Within HSE06, Ag incorporated on the Si sublattice (Ag_Si) in α-quartz silicon(IV) oxide (charge 0, spin 1/2, about C2 symmetry, nucleus: O with 1 Si at 1.65 Å and 1 Ag at 2.05 Å, with the most spin, mean of 2 alike) (remark: HSE06, which gave the structure, may spread the hole too far) is found to have an oxygen-17 hyperfine interaction tensor eigenvalue closest to zero of 64.0 MHz, an intermediate-magnitude principal value of the ¹⁷O hyperfine tensor of 72.4 MHz, a largest-magnitude principal value of the ¹⁷O hyperfine tensor of -162 MHz and a core-polarisation term of the isotropic ¹⁷O HFCC of 63.2 MHz.
Interstitial O (O_i) in monoclinic hafnium(IV) oxide (charge -1, spin 1/2, about C1 symmetry, nucleus: O with 1 O at 2.03 Å and 3 Hf at 2.08 to 2.20 Å, 2.03 Å from the atom with the most spin) was studied in HSE06 (remark: this charge is never the stable one), where its oxygen-17 hyperfine interaction tensor eigenvalue closest to zero equals 10.4 MHz, its intermediate-magnitude principal value of the ¹⁷O hyperfine tensor equals 11.1 MHz, its largest-magnitude principal value of the ¹⁷O hyperfine tensor equals -181 MHz and its core-polarisation term of the isotropic ¹⁷O HFCC equals 55.3 MHz.